Calculated properties

Experimentally, unstrained MgSiO3 (enstatite, Pbca) has a band gap of 8.8 eV (300 K, normal-incidence specular reflectance). At the GW (G0W0 from PBEsol) level, akimotoite (MgSiO₃) (+3% biaxial strain in the (0001) plane) shows a computed electronic band gap of 7.95 eV. According to PBEsol+D3(BJ), rhombohedral Bi₂LiKO₆ (space group R3) has an E_f of -1.25 eV/atom. At the DFT-r2SCAN level, Ti2CuAl (space group P4/mmm) (remark: doubtful) shows an average volume per atom of 15.2 Å³/atom. At the DFT-PBEsol level, rhombohedral Al₄In₃P₃As₄ (space group R3m) (+0.8% uniaxial strain along [0001]) shows an E_strained − E_unstrained of 0.554 meV per atom and a stress along the uniaxial loading direction (positive for tension) of 0.932 GPa. According to DFT-PBE, monoclinic AlGaIn₂O₆ (space group Cm) has a computed direct band gap of 2.088 eV. At the CHGNet 0.3.0 (machine-learned potential) level, rhombohedral SnSi₃ (space group R3m) shows an average volume per atom of 23.9 Å³/atom. In the lab, TiAl3 (γ, I4/mmm) shows a formation enthalpy of -142.3 kJ/mol. According to DFT (LDA), L12 TiAl3 (space group Pm-3m) has an E_f of -0.40 eV/atom. According to DFT-PBE, a 2D form of MnPS₃ (-1.5% biaxial strain in its plane) has a mean nearest-neighbour (NN) spacing of 2.156 Å, a thickness t measured between outermost atomic centres of 3.285 Å, a minimum first-shell coordination distance d_min of S of 2.046 Å and a longest S bond length in the first coordination shell of 2.046 Å. According to DFT-PBEsol, orthorhombic MnMgCaO₄ (space group Fmm2) has an E_f of -2.33 eV/atom. According to HSE06@PBE, tetragonal Ba₆SiGeO₁₀ (space group I4̄2m) (+1% biaxial strain in the (110) plane) has a computed electronic band gap of 4.87 eV. At the rigid-ion Morse (force field) level, orthorhombic TiSi₂O₆ (space group C222) (P2 order with 67% unlike pairs) shows a ΔE relative to the C222 ordered structure (67% unlike pairs) of 0.000 meV per atom. At the DFT-PBE level, trigonal LaCaNaCl₆ (space group P312) shows a wavenumber of the lowest-lying optical phonon at the Brillouin zone centre (negative if imaginary) of 40.12 1/cm.